chalcopyrite MgSnAs2 (space group I-42d) by r2SCAN meta-GGA -> net magnetization 0.00 μ_B/atom